Computed values

According to DD-RSH-CAM, the C interstitial in ordered In0.125Al0.875N in Cm, no. 8 (atomically ordered alloy) has a nearest-neighbour distance d_NN of C (neighbour: N), charge +4 of 1.36 Å, a nearest-neighbour distance d_NN of C (neighbour: N), charge +2 of 1.16 Å, a nearest-neighbour distance d_NN of C (neighbour: N), charge +1 of 1.23 Å, a nearest-neighbour distance d_NN of C (neighbour: N), charge 0 of 1.31 Å, a nearest-neighbour distance d_NN of C (neighbour: N), charge -1 of 1.39 Å and a nearest-neighbour distance d_NN of C (neighbour: N), charge -2 of 1.54 Å.